DFT results

Crystal, Space group, System, Theory, Remark, Result, measured
Y2ScInN4, P4/mmm, -1% biaxial strain in the (001) plane, r2SCAN+rVV10, -, computed band gap E_g 0.30 eV, -
AgAlSe2, "P3m1, no. 156", -, PBEsol, without LO-TO splitting, maximum zone-center phonon frequency (no LO-TO splitting) 360 cm^-1, -
bcc Ta, -, +4.5% shear deformation between [110] and [001], HSE06, -, computed band gap E_g 0.00 eV, "unstrained Ta (Im-3m): band gap 0 eV (a metal, no gap)"
Ca4TeSF4, "C2/m, no. 12", -, PBEsol, -, atomic volume 19.2 Å3/atom, -
B20 NiSi, "P213, no. 198", -3% (001) biaxial strain, MACE-MPA-0 (machine-learned potential), -, min. optical phonon freq. at Γ (imag. as negative) 131.2 cm^-1, -
AlGaP2, P-4m2, 1 + 1 superlattice, r2SCAN, -, atomic volume 20.4 Å3/atom, -
Ca4Sc2Ga4O13, I-42m, -, CAM-B3LYP, -, computed band gap E_g 7.98 eV, -
corundum-type In2S3, -, +4.5% shear deformation between [0001] and [1-100], DD-r2SCANH, -, computed band gap E_g 1.78 eV, "unstrained In2S3 (β, I41/amd): band gap 2.0 eV"
RuAl5, P-62m, -, LDA, -, atomic volume 14.4 Å3/atom, -
MoPt2Ag, "P4/mmm, no. 123", -, MACE-MPA-0 (machine-learned potential), -, min. optical phonon freq. at Γ (imag. as negative) 73.30 cm^-1, -
Be2Cd2STe3, Pmm2, -, r2SCAN, -, density 5.238 g/cm^3; mean nearest-neighbour distance 2.515 Å; unit cell dimension a 4.107 Å; b 4.175 Å; cell length c 12.16 Å; average nearest-neighbor distance at the 4-coordinate Cd site 2.729 Å, -
ordered V4Mo0.5W0.5Al, "I4/mmm, no. 139", -, optB86b-vdW, -, computed band gap E_g 0.00 eV, -